Task: estimate the HSE06 result for K2In2S3Te [C2] (-1% biaxial strain in the (010) plane).
Answer: atomic volume 32.1 Å3/atom

Q: What does BEEF-vdW give for Sr4Zn [I4/mmm] (+1.2% biaxial strain in the (100) plane)?
A: The atomic volume is 46.2 Å3/atom.